geikielite (MgTiO3) in R-3
functional: HSE06+D3
magnetic moment: 0.00 μB per atom

Sc5RhPd3Cu in P4/nmm
functional: DFT-r2SCAN
formation energy: -0.78 eV per atom

Li2Pt2In in R-3m
functional: RPBE
adsorption energy of CO by RPBE: -1.28 eV

SrBiSbO6 in P312
functional: the study of doping limits (r2SCAN, against HSE06's band edges)
p-type doping limit above the valence-band top: 1.68 eV
n-type doping limit below the conduction-band bottom: -0.83 eV